Simulation summary

At the HSE06 at r2SCAN's lattice level, the C<sub>Al</sub>–Zn<sub>Al</sub> complex in alpha-Al<sub>2</sub>O<sub>3</sub> (R-3c) (charge state +1, C1 symmetry) shows a ⟨d(C–O)⟩ over 3 O neighbors of the defect C of 1.290 Å.